First-principles data

With GFN1-xTB (tight binding), we obtain for cubic AsGa (uniaxially strained by +4.5% along [110]) a lowest optical-branch frequency at the BZ center (negative for an imaginary mode) of 192.5 cm-1.